HSE06@PBE predicts that the (11-20) surface of MgCdTe2 (space group R3m) (11.4 Å film) has an electron affinity χ of 3.48 eV. r2SCAN predicts that a (100)-oriented matlockite-type BaFCl surface (space group P4/nmm) (film 8.7 angstroms in thickness) has an electron affinity χ of 0.71 eV. LDA predicts that a free-standing 2D crystal of SnSSe (space group P3m1) (1 layer thick) (remark: doubtful) has an electron affinity χ of 5.58 eV. PBE0@PBE gives a sheet of Zr2SSe3 (space group Cm) (2 layers) an electron affinity χ of 4.47 eV.